Within r2SCAN, cubic intermetallic Ta2MoRh (space group Fm-3m) is found to have a Re(ε) at 633 nm of 17 and an imaginary part of the dielectric function at 633 nm of 28.
Within r2SCAN, monoclinic intermetallic ZrIn5 (space group Cm) (remark: elastically unstable) is found to have an elastic modulus c11 of 93.7 GPa, an elastic modulus c12 of 40.1 GPa, an elastic modulus c13 of 45.3 GPa, an elastic modulus c22 of 100 GPa, an elastic modulus c23 of 42.8 GPa and an elastic modulus c33 of 111 GPa.
monoclinic chromium vanadium oxide CrV2O6 (space group C2/m) was studied in r2SCAN+U, where its formation energy from the elements equals -2.30 eV/atom.
monoclinic intermetallic La4Co2Sn (space group Cc) was studied in r2SCAN, where its magnetization M equals 0.00 μB per atom.
Rb2PaU2Se6 (space group C2/m) was studied in r2SCAN+rVV10, where its abs(m_spin) on Pa (SOC) equals 1.01 μ_B, its abs(m_spin) on U (SOC) equals 2.45 μ_B and its net spin moment with SOC equals 6.71 μB per formula unit.
triclinic C16H12N2NiO5 (space group P-1) was studied in r2SCAN+rVV10 shifted to the HSE06 gap, where its absorption threshold for vertical transitions at α = 1 μm⁻¹ equals 4.01 eV, its computed absorption threshold measured from the band-gap energy equals 0.45 eV, its absorption threshold for vertical transitions at α = 10 μm⁻¹ equals 4.48 eV, its α at 589 nm (direct transitions only) equals 0.00 per μm and its maximum theoretical PV efficiency for a 0.5-micrometer-thick absorber (direct absorption only) equals 0.3 %.
orthorhombic strontium iridium arsenide SrIrAs2 (space group Cmcm) was studied in r2SCAN, where its atomic volume equals 21.4 Å^3/atom.
Within r2SCAN, cubic barium technetium hydride Ba2TcH6 (space group Fm-3m) is found to have a minimum Tc–H interatomic distance of 1.79 angstrom and a minimum Ba–H interatomic distance of 2.88 angstrom.
cubic barium lanthanum manganese hydride BaLaMnH6 (space group F-43m) was studied in r2SCAN, where its minimum Mn–H interatomic distance equals 1.69 angstrom, its minimum Ba–H interatomic distance equals 2.69 angstrom and its minimum La–H interatomic distance equals 2.69 angstrom.
monoclinic C8H2ClIN2S2Se2 (space group Pc) was studied in r2SCAN+rVV10, where its valence-band separation E_v1 − E_v2 equals 0.00 eV.
NbMoPt14 (space group P4/mmm) was studied in r2SCAN, where its electron occupation of the 4d subshell per niobium atom equals 4.0, its mean energy of the filled niobium 4d states measured from the Fermi level equals -3.97 eV, its electron occupation of the 4d subshell per molybdenum atom equals 5.0, its mean energy of the filled molybdenum 4d states measured from the Fermi level equals -3.62 eV, its electron occupation of the 5d subshell per platinum atom equals 8.9 and its mean energy of the filled platinum 5d states measured from the Fermi level equals -3.59 eV.
Zr3Rh2Ga4 (space group P-6) was studied in r2SCAN, where its CIE 1976 lightness equals 79, its CIELAB red-green coordinate a* equals 0.00, its b* equals 6 and its CIELAB chroma C* equals 6.